Calculated properties

| crystal | symmetry | system | method | mean density of states in a window of roughly ±0.4 eV centred on EF [states/eV per atom] |
|---|---|---|---|---|
| Pt2Si | P-62m, No. 189 | Ge_Si (site 1 of 2), Ge doping level: 16.7% | HISS | 0.162 |